First-principles data

trigonal InRu2O6 (P-3m1); r2SCAN meta-GGA; V/N 12.1 Å³/atom